Computed values

LiFeBr₂I₂ (space group C2, no. 5), (001) biaxial strain, ε = +1.5% by rSCAN -> magnetic moment 0.00 μB per atom
Zr₂FeCo₂ (space group Immm, no. 71) by EAM (force field) -> lowest optical phonon at the zone centre (negative if imaginary) 89.95 cm⁻¹